Computed values

[r2SCAN+rVV10] PtSiS (space group P2₁3, cubic), neutral missing Si atom, 24-atom supercell, elemental reference states (remark: doubtful: it includes the strain energy of another functional's geometry): formation enthalpy = 4.35 eV
[HSE06@PBE] alpha-PbF₂(001) slab, 3.8 Å thick film: theoretical bandgap = 5.75 eV; vs expt.: bulk PbF2 (CaF2 type, Fm-3m): band gap 5.0 eV (approximate)
[DFT (PBE)] ScIn₂Al₃N₆ (space group P3m1, trigonal): density ρ = 4.666 g/cm3, avg. NN distance rNN = 1.987 Å, unit-cell edge length a = 3.340 Å, lattice constant c = 16.19 Å, average distance from In to its 4 nearest neighbors = 2.135 Å, average distance from Sc to its 4 nearest neighbors = 2.065 Å
[vdW-DF-cx] InAlO₃ (space group R32, rhombohedral): V/N = 10.8 Å3/atom
[HSE06@PBE] LiInAsCl (space group R3m, rhombohedral): theoretical bandgap = 1.61 eV
[r2SCAN+D3(BJ)] tetragonal SnO, two-dimensional (2D) nanosheet, 5-layer: electron affinity (EA) = 3.99 eV; vs expt.: SnO (P4/nmm): electron affinity 3.8 eV (printed film about 4 nm thick, UPS)
[DFT (PBE)] HfMoN2 (space group P-6m2), (11-20) surface, 7.2 Å film: work function φ = 3.08 eV
[r2SCAN meta-GGA] ordered In₀.₅Ga₀.₅S, Cd replacing Ga in a sheet, on 1 of 9 sublattice sites: unit-cell edge length a = 3.764 Å, thickness d from the bottommost to the topmost atom = 4.916 Å, average distance from the dopant site to its 4 nearest neighbors = 2.630 Å, ΔA_atom/A_atom = 1.822 %
[r2SCAN+rVV10] TiW₂CN₂ (space group P6̄m2, hexagonal): density of states N(E) averaged over approximately EF ± 0.4 eV = 0.222 states/eV per atom
[r2SCAN meta-GGA] InAl₂GaAs₃Sb(010) slab (space group Cm, monoclinic), 6.2 Å thick film: avg. NN distance rNN = 2.489 Å, vertical distance between the film's topmost and bottommost nuclei = 4.813 Å, shortest interatomic distance = 2.418 Å
[PET-MAD-S 1.6 (machine-learned potential)] β-GaAlO3 (space group C2/m), (100) surface, 5.9 Å film: γ_surf = 0.77 J m⁻²
[WC] wurtzite GaSb(101̄0) slab, 3.7 Å thick film: electron affinity (EA) = 3.79 eV; vs expt.: GaSb (zincblende, F-43m): electron affinity 4.03 eV (298 K)